Compound  Symmetry  Case  Method  Remark  Quadrupole coupling eQVzz/h of ⁸⁷Sr [MHz]  Net spin on the atom (in its Voronoi cell) [electrons]
tetragonal SrTiO3  I4/mcm, #140  Ir on the Ti site (IrTi), charge +2, spin 3/2, about C1 symmetry, nucleus: Sr with 12 O at 2.66 to 2.83 Å, 3.37 Å from the atom with the most spin  DD-PBE0 on HSE06 geometries  some of the distortion may be the host's own  13.7  0.003